DFT results

compound; symmetry; functional; remark; E_f [eV atom⁻¹]
K2InBiIBr5; P1, No. 1; r²SCAN; -; -1.4
TiMoRu3Ni3; P4mm; rVV10; -; -0.2
La6IrO12; R-3; SevenNet-0 (machine-learned potential); -; -2.9
HgMn3S2Te2; R3m; HSE06; not the ground state; -0.8
BaMgS2; Cmcm, No. 63; AM05; doubtful: it includes the strain energy of another functional's geometry; -1.8
GePbSi3C4Sn; P1; PET-OMAD-S (machine-learned potential); -; 0.4
KScO2; P4/nmm, No. 129; LAK; -; -3.0
BeCd3Te3S; Cm; PET-OMat-S (machine-learned potential); -; -0.5
Ta3TiRh4; I4/mmm, No. 139; PBEsol; -; -0.5
HfGeO4; I41/amd; r2SCAN+D3(BJ); -; -2.8
RbClF6; R-3m, No. 166; RPA@r2SCAN; -; -1.0
Pb2CGe; P63mc, No. 186; LAK; -; 1.0
BaGa4Ge3; P4/mmm, No. 123; PBEsol; -; -0.2
MgPb3S3Se; R3m, No. 160; PBEsol; -; -0.7
Nb2W3Co4; P-3m1; r²SCAN; -; 0.1
MgYCu2; P63/mmc, No. 194; AM05+SOC; doubtful: it includes the strain energy of another functional's geometry; -0.2
LaRh2AsP; I4mm, No. 107; SevenNet-0 (machine-learned potential); doubtful: it relaxed to a cell whose proportions differ from the given one's by over 8%; -1.0
La3YRh4; Cm; PBEsol; -; -0.7
TaCuAl; P4/nmm, No. 129; BLYP; doubtful: it includes the strain energy of another functional's geometry; -0.1
Ta2NbPtS8; Pmm2; LDA; doubtful: it includes the strain energy of another functional's geometry; -0.9
Heusler NbRu2Ga; Fm-3m; r2SCAN-L; -; -0.5
Cd2Hg4SOTe4; C2, No. 5; SevenNet-0+D3(BJ) (machine-learned potential); doubtful: it relaxed to a cell whose proportions differ from the given one's by over 8%; -0.2
Zn2GeO4; Cmmm; RPA@r2SCAN; -; -1.7
BiZnAsO; R-3m, No. 166; mBEEF; doubtful: it includes the strain energy of another functional's geometry; -0.5